At the DFT-r2SCAN level, the Ge(110)–Li interface shows an interface energy of -1.75 J/m².